First-principles data

Within MACE-MPA-0 (machine-learned potential), YScCu (space group P4/nmm) is found to have a lowest ω<sub>opt</sub>(Γ) (< 0 if imaginary) of 89.43 cm^-1.

Within GGA-PBEsol, B<sub>7</sub>N<sub>2</sub>P<sub>4</sub>As (space group R3m, rhombohedral) is found to have a lowest ω<sub>opt</sub>(Γ) (< 0 if imaginary) of 101.1 cm^-1.